* CaMgGe2 (Pnma, orthorhombic): r2SCAN meta-GGA intensity reflection coefficient at 450 nm 48 %, intensity reflection coefficient at 550 nm 45 %, intensity reflection coefficient at 633 nm 41 %, intensity reflection coefficient at 650 nm 40 %
* BaPt2Cu3 (P6/mmm): r2SCAN meta-GGA intensity reflection coefficient at 450 nm 48 %, intensity reflection coefficient at 550 nm 54 %, intensity reflection coefficient at 633 nm 54 %, intensity reflection coefficient at 650 nm 55 %